{"formula": "non-crystalline InGaZnO4 formed by cooling at 3 kelvin per picosecond", "case": "O atom (bonded to 1 In and 3 Ga; 3.70 Å from the defect) at interstitial H (charge -1; as H on metal; nearest metals Ga at 1.7 Å, Zn at 1.8 Å, Ga at 2.5 Å, In at 2.9 Å and In at 3.2 Å)", "xc": "r²SCAN", "remark": "such values missed their lab check; a learned potential made the glass; usually not the lowest form at this charge", "C_Q(¹⁷O) [MHz]": 2.48, "asymmetry parameter η of the electric field gradient tensor": 0.76}